DFT results

r²SCAN run on monoclinic K2Na2CeO4 (C2/m, no. 12) finished: square root of the a-axis mean-square displacement of Ce at 298 K = 0.090 Å, rms vibrational amplitude of Ce in the b direction at 298 K = 0.067 Å, rms displacement of Ce along c at 298 K = 0.086 Å, square root of the a-axis mean-square displacement of O at 298 K = 0.109 Å, rms vibrational amplitude of O in the b direction at 298 K = 0.098 Å, rms displacement of O along c at 298 K = 0.104 Å
r²SCAN run on orthorhombic Cu3PSe4 (Pmn2_1, no. 31) finished: root-mean-square displacement of Cu along one axis at 0 K = 0.053 Å, root-mean-square displacement of P along one axis at 0 K = 0.047 Å, root-mean-square displacement of Se along one axis at 0 K = 0.042 Å
r2SCAN+SOC run on ScVO4 (Cmcm), electrons finished: Seebeck coefficient (1e+18 cm⁻³ doping, 300 K) = -527 μV K⁻¹, Seebeck coefficient (1e+19 cm⁻³ doping, 300 K) = -331 μV K⁻¹, Seebeck coefficient (1e+20 cm⁻³ doping, 300 K) = -151 μV K⁻¹, Seebeck coefficient (1e+21 cm⁻³ doping, 300 K) = -58 μV K⁻¹
r²SCAN run on orthorhombic Lu2GeO5 (Pnma, no. 62), T/K = 300 finished: frequency ω at which the normalized cumulative κL reaches 50% = 48 cm⁻¹, frequency ω at which the normalized cumulative κL reaches 90% = 123 cm⁻¹